[DFT (PBEsol)] Cs4Au6S5 (#157), at 1 GPa: direction-averaged hole mass m_h (harmonic mean) = 2.353 m0
[DFT (PBE)] In3ScO6 (#146): static dielectric constant = 15
[DFT (PBE)] Hf3CN2 (#164), +1.6% biaxial strain in the (0001) plane: lattice parameter a = 3.300 angstrom, unit-cell parameter c = 7.856 angstrom, density = 12.90 g/cm³, ⟨d_NN⟩ = 2.291 angstrom, smallest first-neighbour distance of nitrogen = 2.284 angstrom, longest N–X distance (X = first-shell neighbor) = 2.353 angstrom
[PET-OMat-S (machine-learned potential)] TaWCo6 (#187), -0.75% biaxial strain in the (11-20) plane: cell volume per atom = 12 Å3/atom
[TPSS] scotlandite (PbSO3) (remark: doubtful: it includes the strain energy of another functional's geometry): ΔE_f = -1.3 eV/atom; vs experimental value: PbSO3 (phase not stated): formation enthalpy -1.389 eV/atom (298 K)
[DFT (PBEsol)] TiWO5 (#38), +3.6% biaxial strain in the (001) plane, other dimensions held: strain energy = 55.10 meV atom⁻¹, mean in-plane stress (negative in compression) = 17.66 GPa
[MACE-MPA-0 (machine-learned potential)] InGaO2 (#194) (remark: doubtful: it includes the strain energy of another functional's geometry): ΔE_f = -1.5 eV/atom
[HSE06@PBE] MoSSe, free-standing 2D crystal: E_vac − E_CBM = 3.7 eV